Computed values

When an O atom (bonded to 2 In and 1 Ga; 3.58 Å from the defect) at an O vacancy holding one H (charge -1; as H on metal; the missing O was bonded to 2 Ga and 1 Zn; nearest metals In at 2.0 Å, In at 2.1 Å, In at 2.4 Å, Ga at 2.8 Å and Ga at 3.5 Å) in am-InGaZnO4 is calculated with r²SCAN (remark: such values missed their lab check; a learned potential made the glass; it may ionize in a larger cell; metals trap two of the electrons, and in HSE06 such forms are almost never as stable as charge +1), the NQCC C_Q for ¹⁷O is 4.32 MHz and the asymmetry parameter η of the electric field gradient tensor is 0.33.